1. amorphous phase of La$_2$Si$_2$O$_7$, reaction La-O + CH3OH → La-OCH3 + H-O of one molecule with one La-O bond, at one 2.16 Å bond picked for a low transition state and for a low product, with the attacked La bonded to 6 O, and the leaving O to 3 La at angles of 127° and 138° to the bond, in the product: r2SCAN+rVV10 (remark: a learned potential made the glass; other bonds change too; the attacked bond doesn't fully break) distance between the attacked La and the leaving O 2.36 Å, internuclear distance r between the attacked lanthanum and the oxygen of the attacking molecule 2.36 Å, distance between the O of the molecule and the transferred H 2.73 Å, leaving O–transferred H separation 0.98 Å
2. wurtzite gallium nitride, magnesium on the gallium site adjacent to manganese on the gallium site, charge +1, spin 1, about Cs symmetry, nucleus: Ga with 4 N at 1.93 to 2.05 Å, 3.19 Å from the atom with the most spin: PBEsol on HSE06 geometries ⁶⁹Ga quadrupolar coupling constant C$_Q$ 26.8 MHz, integrated spin magnetization in the atom's Voronoi volume 0.009 electrons
3. OCH$_3$-terminated α-cristobalite SiO$_2$(101) (4.9 OCH$_3$/nm²), C atom (in C6H6N; bonded to H and 2 C; one of 5 alike) of reacted aniline (split into C7H9N (with CH3 from the slab, with no bond to the surface) and H (on O)), θ = 0.61 nm⁻²: r2SCAN on r2SCAN+rVV10 geometries (remark: other products may be lower) Bader charge on C in the ground state -0.20 e, Bader charge on core-ionised C, counting the hole's positive charge -1.26 e, increase in the adsorbate's Bader electron population with the core hole (an overestimate of the charge transfer) 0.13, initial-state ΔBE(C 1s) range across like atoms (max − min) 0.22 eV
4. pristine am-Al$_2$O$_3$ surface, C atom (bonded to 3 H, and to Al of the surface) of intact adsorbed InMe3, θ = 0.90 nm⁻²: r2SCAN on r2SCAN+rVV10 geometries (remark: one small patch, and a learned potential made the glass; partly dissociated, with a bond stretched by over 18%; at best metastable, as a reacted form is lower) Bader charge on C in the ground state -0.68 e, Bader charge on core-ionised C, counting the hole's positive charge -1.37 e, increase in the adsorbate's Bader electron population with the core hole (an overestimate of the charge transfer) 0.14
5. second reaction intermediate (IM2) in the aqueous-phase Al–P scission of the AlP model cluster AlCl2(H2O)-PH2 by HBr, 3 further explicit waters, etchant at 1 mol/L, its parts already together, a path on which the metal first binds the new group; at this point: with the bond whole and a new group other than water on the metal: ωB97M-V/SMD//B3LYP-D4 Wiberg index of the scissile Al–P bond to the leaving group 0.50, intrinsic atomic orbital (IAO) charge on the Al center 0.95 e, IAO charge q(P) of the leaving atom 0.25 e, Wiberg bond order (WBO) of the new aluminum–bromine bond 0.53
6. Ta at the coincidence interface of Cu(111) with Ti(0001), one solute atom per 0.66 nm², matched at 4:3 surface cells, rotated by 30°, Ti strained by -0.6% and -0.6%: r2SCAN meta-GGA (remark: not checked against measurements; an idealized interface, with no sites tried inside the Ti) lowest segregation energy, referenced to a substitutional site in bulk Cu (negative values favour segregation) -0.41 eV
7. gas-phase ligand exchange Ti(N(CH3)2)2Cl2 + AlCl3 → Ti(N(CH3)2)Cl3 + Al(N(CH3)2)Cl2: r2SCAN-D4//ωB97X-D3(BJ) (remark: not checked against measurements) enthalpy change of the reaction at 298 K 1.1 kJ mol⁻¹
8. bare Ir(111), band of the rock of CH3 bonded to Si (mixed with the antisymmetric Si-C stretch of CH3 bonded to Si; the 2nd highest in wavenumber of 3 such; 2 modes per cell) at the reacting site before the step Cl* + SiMe3* → SiMe3Cl (earlier: SiMe3Cl dissociates at its bond to Cl), 1.0 nm² cell: rev-vdW-DF2 (remark: such values missed their lab check in r2SCAN+rVV10) intensity-weighted average harmonic wavenumber 713 cm^-1
9. cubic yttrium oxide (space group Ia-3, No. 206), native oxygen interstitial, spin state with total moment 0 μB for defect charge 0 and 1 μB for defect charge -1, metastable form of the defect at charge 0: r2SCAN meta-GGA (remark: one charge is never the lowest (negative U); one vibration describes it poorly; such values missed their lab check) ħω_eff, charge state q = 0, along the 0/-1 configuration coordinate 38 meV, ħω_eff, charge state q = -1, along the 0/-1 configuration coordinate 33 meV
10. loss of one H from AlH$_2$(N(CH$_3$)$_3$)* to form AlH(N(CH$_3$)$_3$)* and H* on platinum (111): harmonic transition-state theory on optB88-vdW//rev-vdW-DF2 (remark: the same calculation in rev-vdW-DF2 missed its lab check on barriers; a pose with a barely broken bond is lower; the path may rise further; only an estimate, as no saddle converged) log10 of the rate constant of the forward reaction in s⁻¹ at 200 °C 10.4, log10 of the rate constant of the forward reaction in s⁻¹ at 300 °C 10.7, log10 of the rate constant of the forward reaction in s⁻¹ at 400 °C 11.0, log₁₀(k_−1/s⁻¹), reverse step, per site with θ = 1 for each reacting adsorbate, T = 300 °C -16.5
11. β-Ga$_2$O$_3$ (010) surface without adsorbates, Cl atom (bonded to Mo, and to Ga of the surface; one of 2 alike) of intact adsorbed MoO2Cl2, θ = 0.73 nm⁻²: PBEsol ΔSCF on r2SCAN+rVV10 geometries (remark: its lab check passed, but had no case like this; the surface is metastable, as it has a lower form; at best metastable, as a reacted form is lower) Cl 2p3/2 core-level binding energy (CLBE, from the surface's pre-adsorption vacuum level, aligned to one measured peak) 204.65 eV
12. zinc-blende gallium arsenide (space group F-43m, No. 216), iridium on the gallium site, charge +1, spin 1/2, about C3v symmetry, nucleus: As with 4 Ga at 2.45 to 2.46 Å, 6.22 Å from the atom with the most spin, mean of 3 alike: HSE06 hybrid DFT (remark: sensitive to the k-mesh) integrated spin magnetization in the atom's Voronoi volume 0.017 electrons, s contribution to the site's PAW-sphere spin magnetisation 0.002 electrons, net p-electron spin within the atom's projector augmented-wave sphere 0.008 electrons
13. near-interface B_Si in the Si$_4$O$_5$N$_2$/Si(001) system, Si side of interface 1, d = 3.5 Å: HSE06 hybrid DFT (remark: one site in one model; shallow levels aren't counted) equilibrium charge state for any Fermi level position in the Si gap -1 e
14. SiH$_3$Cl(a) → SiH$_3$(a) + Cl(a) on Si-terminated NbSi$_2$(10-12) predosed to a coverage of 5.2 I atoms/nm², in-plane cell area 1.53 nm²: optB88-vdW//rev-vdW-DF2 (remark: the same calculation in rev-vdW-DF2 missed its lab check on clean surfaces' barriers; the saddle has no imaginary mode on a rigid slab; the surface itself rearranges; the layer rearranges into a higher form than its reference, and a lower one may exist) activation barrier relative to the adsorbed reactant 0.50 eV, E$_a$,app (from the gas-phase reactant) -0.06 eV
15. zircon-type hafnium silicate, phosphorus on the silicon site adjacent to a silicon-on-hafnium antisite defect, charge +1, atom: O with 1 P at 1.51 Å and 1 Hf at 2.10 Å, 1.5 Å from the defect: HSE06 ΔSCF on r2SCAN geometries (remark: such values missed their lab check) ΔE$_B$(O 1s) relative to the perfect crystal 0.64 eV
16. amorphous gallium zinc oxide with an atomic Ga:Zn ratio of 1:2, Zn atom (bonded to 4 O; 2.59 Å from the defect) at interstitial H (charge +1; as a hydroxyl; nearest metals Ga at 2.5 Å, Zn at 2.6 Å, Zn at 2.7 Å, Ga at 2.8 Å and Zn at 3.0 Å): LAK on r2SCAN geometries (remark: such values missed their lab check; a learned potential made the glass; includes a lasting rearrangement of the glass) electric quadrupole interaction constant C_Q(⁶⁷Zn) 33.2 MHz
17. intermediate species in the vapor-phase ligand exchange of Ta(CH$_3$)$_2$Cl$_3$ with Al(CH$_3$)$_3$ producing Ta(CH$_3$)$_3$Cl$_2$ and Al(CH$_3$)$_2$Cl, singlet, with both the reactant and the product bonds: ωB97X-D3(BJ) Ta-Cl internuclear distance for the bond broken in going from reactants to products 2.66 Å, Ta-Cl MBO (bond broken on reaction) 0.45, Al-C internuclear distance for the bond broken in going from reactants to products 2.15 Å, Al-C MBO (bond broken on reaction) 0.50, d(Ta–C) for the bond formed by the reaction 2.37 Å, tantalum-carbon bond order from Mayer analysis for the bond that the reaction forms 0.69
18. interstitial O near the interface of amorphous HfO2 on monolayer MoS2, 5.5 Å into the amorphous HfO2 from interface 1, bonded to 1 Hf + 1 O at charge +1, bonded to 3 Hf at charge -2: HSE06+D3(BJ) (remark: one site in one model; a metastable level; includes a wider rearrangement of the stack; the defect moves or rebonds away from this site; its depth differs with its charge; this method missed its lab check) thermodynamic charge transition level ε(0/-1) relative to the valence band maximum of monolayer MoS$_2$ 1.30 eV, ε(0/-1) below the CBM of monolayer MoS$_2$ 0.82 eV, 0/-1 trap level above the valence band edge of amorphous HfO$_2$ 2.16 eV, E$_{CBM}$(a-HfO$_2$) − ε(0/-1) 3.39 eV, thermodynamic charge transition level ε(-1/-2) relative to the valence band maximum of monolayer MoS$_2$ 0.94 eV, ε(-1/-2) below the CBM of monolayer MoS$_2$ 1.18 eV
19. reaction Rh(MeCp)(chd)* + O* → Rh(cyclo[C(CH2)CHCHCHCH])(chd)* + OH* on Rh(111) precovered with 7.6 O per nm², 1.57 nm² cell, chd: 1,3-cyclohexadiene: harmonic transition-state theory on RPBE//rev-vdW-DF2 (remark: includes a transfer of charge that depends on the cell, and is probably overstated; the layer has a lower arrangement that the search missed; the layer rearranges into a higher form than its reference, and a lower one may exist; the search may have missed a lower arrangement of the layer; may be too fast, as any rise to the separated fragments isn't counted) log10 of the forward rate coefficient in s⁻¹ per surface site at 200 °C, for unit coverages of the reactants -3.6, log10 of the forward rate coefficient in s⁻¹ per surface site at 300 °C, for unit coverages of the reactants -0.8, log10 of the forward rate coefficient in s⁻¹ per surface site at 400 °C, for unit coverages of the reactants 1.1
20. 3C-silicon carbide, aluminum on the silicon site adjacent to the carbon vacancy, 3C polytype, charge 0, spin 1/2, about Cs symmetry, nucleus: C with 4 Si at 1.88 to 1.90 Å, 1.9 Å from the atom with the most spin: PBEsol on HSE06 geometries (remark: another electronic state than HSE06's) ¹³C isotropic hyperfine parameter a$_{iso}$ 24.2 MHz, ¹³C anisotropic hyperfine parameter b (A∥ = a + 2b) 0.20 MHz, integrated spin magnetization in the atom's Voronoi volume 0.007 electrons
21. an O vacancy in amorphous In-Ga-Sn oxide (In:Ga:Sn = 1:1:1), mean over sites: DD-PBE0 (remark: a learned potential made the glass; not checked against measurements) lowest single-hop vacancy migration barrier, charge +2 0.79 eV
22. a shorted capacitor of polar (Pca21) HfO2 (111) between Ru(0001) electrodes, 6 cation planes thick, hcp Ru strained to fit the film, abrupt single-domain model, polarization counted from cubic fluorite, with 1 O added for each outermost cation at its top interface, polarized toward the top interface: PBEsol on r2SCAN+rVV10 geometries (remark: not checked against measurements) shift in the top-electrode electron injection barrier, referenced to the stoichiometric interface 0.64 eV
23. monocation [Ce(SO$_4$)(OH)(H$_2$O)$_7$]⁺ in water solution, tricapped trigonal prismatic, singlet, ligand bound by 1 sulfuryl O; ligand, in any protonation state: sulfate: B3LYP-D4/C-PCM with no outer waters highest normal-mode frequency (harmonic) 3839 cm^-1
24. Cu (space group Fm-3m), Mn-Ru pair (Mn on Cu's site and Ru on Cu's site), 108-site supercell: r2SCAN meta-GGA Mn–Ru interatomic distance (most energetically favourable geometry identified) 2.50 Å
25. wz-Al$_{0.75}$Sc$_{0.25}$N with Zr and compensating vacancies on 6.25% and 2.08% of the cation lattice sites, respectively, (0001) film, 0% biaxial strain, one Al$_{32}$Sc$_{12}$Zr$_3$N$_{48}$ SQS, lowest-barrier unconstrained switching path found, 48 f.u.: r2SCAN+rVV10 volume per cation at the transition state 22.85 Å³, c/a at the transition state 1.501, computed bandgap (at the transition state) 2.72 eV
26. amorphous Zr2Al2O7, reaction Al-O + H2 → Al-H + H-O of one molecule with one Al-O bond, at one 1.81 Å bond picked for a low transition state, with the attacked Al bonded to 5 O, and the leaving O to 1 Al and 2 Zr at angles of 101° and 125° to the bond: transition-state theory on r2SCAN+rVV10 (remark: not checked against measurements; a learned potential made the glass; other bonds change too; the search is unsure in glasses with a metal; the attacked bond doesn't fully break; no tunnelling or back reaction) log10 of the first-order rate constant in s⁻¹ at 400 °C for a molecule adjacent to the bond 7.4, common logarithm of the rate per bond in s⁻¹ at sorption equilibrium with 1 bar of gas at 400 °C -4.2, log10 of the first-order rate constant in s⁻¹ at 900 °C for a molecule adjacent to the bond 9.7, common logarithm of the rate per bond in s⁻¹ at sorption equilibrium with 1 bar of gas at 900 °C 0.3
27. diamond cubic silicon, platinum on a lattice site adjacent to sulfur on a lattice site, charge 0, spin 1, about C3v symmetry, nucleus: Si with 4 Si at 2.36 Å, 5.94 Å from the atom with the most spin, mean of 6 alike: r2SCAN on HSE06 geometries (remark: the ground state is unsure; sensitive to the k-mesh) integrated spin magnetization in the atom's Voronoi volume 0.037 electrons
28. substitutional Ni on the Al sublattice at the NiAl(110)/N-terminated wurtzite AlN(000-1) coincidence interface, Al-site antisite (2.8 Å from the interface plane, one per 0.93 nm²), 8:11 commensurate cells, misorientation 12.4°, AlN strains 3.7% and -2.7%: r2SCAN meta-GGA (remark: not checked against measurements; an idealized interface, with no sites tried inside the AlN) energy of the segregated solute minus that of the solute on a substitutional site in bulk NiAl 0.06 eV
29. amorphous indium zinc oxide with an atomic In:Zn ratio of 2:1, O atom (neighbours Zn at 2.10 Å (which has 4 O), In at 2.11 Å (4 O), In at 2.11 Å (6 O), In at 2.32 Å (6 O); 2.59 Å from the defect) at interstitial H (charge -1; as H on metal; nearest metals Zn at 1.9 Å, In at 2.0 Å, Zn at 2.1 Å, Zn at 2.8 Å and In at 3.3 Å): r2SCAN meta-GGA (remark: such values missed their lab check; a learned potential made the glass; usually not the lowest form at this charge) ¹⁷O quadrupolar coupling constant C_Q 2.45 MHz, asymmetry parameter of the nuclear quadrupole interaction 0.60
30. HfZrO4 (space group Pc), Sc on Hf's site next to interstitial H, polar orthorhombic phase, Hf and Zr in alternate (001) planes, charge -1, spin 1/2, about C1 symmetry, nucleus: Zr with 7 O at 2.06 to 2.30 Å, with the most spin: HSE06 hybrid DFT (remark: not checked against measurements; this charge is never the stable one) C$_Q$(⁹¹Zr) 29.6 MHz, nuclear quadrupole coupling asymmetry η 0.31
31. ordered AlSb$_{0.125}$As$_{0.875}$ (space group F-43m, No. 216), zinc interstitial, ordered alloy: DD-RSH-CAM nearest-neighbour Zn–As distance, charge state +2 2.51 Å, nearest-neighbour Zn–Al distance, charge state +1 2.62 Å, nearest-neighbour Zn–Al distance, charge state 0 2.60 Å
32. one adsorbed Nb atom on an Ru(10-10) substrate: RPBE (remark: the same calculation in r2SCAN+rVV10 missed its lab check on barriers; the program warned about an electronic state; the slab's magnetism may be an artefact) hopping barrier along the easiest diffusion direction 0.255 eV, surface migration energy by the hopping mechanism, second easiest direction 1.067 eV